Simulation summary

hydroxylated α-cristobalite SiO$_2$(101) (single silanols, 4.9 OH/nm²), band of the O-H stretch of OH bonded to Hf (the 3rd highest in wavenumber of 3 such; one mode per cell) at the reacting site before the step Hf-O-H* + GaMe3 → Hf-O-GaMe2* + CH4 (earlier: HfCl4 binds at O-H and loses Cl as HCl, then H2O replaces the grafted group's Cl with OH, releasing HCl (three times)), in-plane cell area of 1.6 nm² | GGA-PBEsol | mean length of the stretching bonds 0.973 Å